Calculated properties

When Y-substituted polar orthorhombic ZrO₂ with Y on 6.25% of cation sites and 1.56% of the O sites vacant to compensate it ((001)-oriented film, ε = -2% (biaxial), one Zr₃₀Y₂O₆₃ special quasirandom structure, monodomain, x1 along the long cell axis, x3 along P referenced to fluorite) is calculated with LDA (remark: not checked against measurements), the piezoelectric tensor element e31 is 0.05 C m⁻², the piezoelectric tensor element e32 is -1.94 C m⁻², the piezoelectric tensor element e15 is 0.11 C m⁻² and the piezoelectric tensor element e24 is 0.93 C m⁻².

We ran r2SCAN on polar orthorhombic (Pca21) ZrO2 with Gd on 6.25% of the cation sites, Ge on 3.12% of the cation sites and compensating vacancies on 1.56% of the O sites (stress-free, one quasi-random Zr29Gd2GeO63 cell, single domain, axis 1 the long one and 3 along the polarization as counted from fluorite) (remark: not checked against measurements) and found that its piezoelectric tensor element e31 is -1.01 C m⁻², its piezoelectric tensor element e32 is -1.51 C m⁻², its piezoelectric tensor element e15 is 0.04 C m⁻² and its piezoelectric tensor element e24 is 0.84 C m⁻².